crystal, space group, theory, result
VCr3Al2C2, P3m1, r²SCAN+SOC, vanadium orbital moment m_orb for the [0.50 1 −0.66] spin direction 0.001 μB; vanadium orbital moment m_orb for the [0.50 1 0.06] spin direction -0.006 μB
FeScIn₂O₆, #146, r²SCAN+SOC, iron orbital moment m_orb for the [0.01 1 0.01] spin direction 0.015 μB; iron orbital moment m_orb for the [1 0.51 −0.24] spin direction 0.015 μB
MnCo₂InC, #123, r²SCAN+SOC, manganese orbital moment m_orb for the [1 1 0.85] spin direction 0.013 μB; cobalt orbital moment m_orb for the [1 1 0.85] spin direction 0.059 μB; orbital magnetic moment of manganese with spins along [1 1̄ 0] 0.014 μB
CrNb₂Se₄, #12, r²SCAN+SOC, chromium orbital moment m_orb for the [0.32 0 1] spin direction -0.004 μB; niobium orbital moment m_orb for the [0.32 0 1] spin direction -0.003 μB; Cr orbital magnetic moment (spin quantization axis along b) 0.008 μB
CdMn₂Cl₆, #162, r²SCAN+SOC, orbital magnetic moment of manganese with spins along c 0.005 μB; orbital magnetic moment of manganese with spins along [1 1̄ 0] 0.004 μB
VFePd₄, #123, r²SCAN+SOC, V orbital magnetic moment (spin quantization axis along b) 0.016 μB; Fe orbital magnetic moment (spin quantization axis along b) 0.053 μB; orbital magnetic moment of vanadium with spins along c -0.008 μB; orbital magnetic moment of iron with spins along c 0.056 μB
Nb2FeRu5B2, P4/mbm, r²SCAN+SOC, μ_orb of Fe (spins ∥ a) 0.055 μB
MoFeRhPt, #119, r²SCAN+SOC, orbital magnetic moment of molybdenum with spins along c 0.016 μB; orbital magnetic moment of iron with spins along c 0.056 μB; orbital magnetic moment of rhodium with spins along c 0.004 μB; μ_orb of Mo (spins ∥ a) 0.005 μB; μ_orb of Fe (spins ∥ a) 0.060 μB
Zr3Co2Ru, Cmmm, r²SCAN+SOC, orbital magnetic moment of ruthenium with spins along c 0.008 μB; μ_orb of Co (spins ∥ a) 0.054 μB; μ_orb of Ru (spins ∥ a) 0.004 μB
Ni2Rh2Ir, R-3m, r²SCAN+SOC, orbital magnetic moment of rhodium with spins along c 0.015 μB; μ_orb of Rh (spins ∥ a) 0.021 μB
Mn₃CrTe₄, #164, r²SCAN+SOC, orbital magnetic moment of chromium with spins along c 0.015 μB; μ_orb of Cr (spins ∥ a) 0.035 μB
MoFe₄, #139, r²SCAN+SOC, orbital magnetic moment of molybdenum with spins along c 0.005 μB; μ_orb of Mo (spins ∥ a) 0.001 μB
TiNbMnFe, #99, r²SCAN+SOC, μ_orb of Fe (spins ∥ a) 0.021 μB
MgFePd₂, #123, r²SCAN+SOC, orbital magnetic moment of iron with spins along c 0.051 μB; orbital magnetic moment of palladium with spins along c 0.024 μB; μ_orb of Fe (spins ∥ a) 0.047 μB; μ_orb of Pd (spins ∥ a) 0.023 μB
GdBi₂O₄Cl, #123, r²SCAN+SOC, orbital magnetic moment of gadolinium with spins along c 0.016 μB; orbital magnetic moment of gadolinium with spins along [110] 0.016 μB
Ti₄VZn, #12, r²SCAN+SOC, vanadium orbital moment m_orb for the [0.05 −0.42 1] spin direction -0.022 μB; vanadium orbital moment m_orb for the [1 −0.05 0.35] spin direction -0.021 μB
CrRh₃Se₄, #215, r²SCAN+SOC, orbital magnetic moment of chromium with spins along c 0.012 μB; μ_orb of Cr (spins ∥ a) 0.010 μB; μ_orb of Rh (spins ∥ a) 0.008 μB
Ti₂FeNi₉, #123, r²SCAN+SOC, orbital magnetic moment of iron with spins along c 0.052 μB; μ_orb of Fe (spins ∥ a) 0.050 μB
TiCrAs, P-62m, r²SCAN+SOC, orbital magnetic moment of chromium with spins along c -0.009 μB; μ_orb of Cr (spins ∥ a) -0.003 μB
YFe₄Ge₂, #136, r²SCAN+SOC, orbital magnetic moment of yttrium with spins along c -0.015 μB; orbital magnetic moment of iron with spins along c 0.062 μB; μ_orb of Y (spins ∥ a) -0.015 μB; μ_orb of Fe (spins ∥ a) 0.067 μB
Rb₃Gd(PO₄)₂, #164, r²SCAN+SOC, orbital magnetic moment of gadolinium with spins along c 0.016 μB; μ_orb of Gd (spins ∥ a) 0.016 μB
FePd₄Au₃, #123, r²SCAN+SOC, orbital magnetic moment of iron with spins along c 0.059 μB; μ_orb of Fe (spins ∥ a) 0.051 μB
Ti2CrMnIr2Al2, P-4m2, r²SCAN+SOC, Cr orbital magnetic moment (spin quantization axis along b) 0.035 μB; orbital magnetic moment of titanium with spins along c 0.008 μB; orbital magnetic moment of chromium with spins along c 0.038 μB
CsCrH₃, #194, r²SCAN+SOC, orbital magnetic moment of chromium with spins along c -0.012 μB; μ_orb of Cr (spins ∥ a) -0.016 μB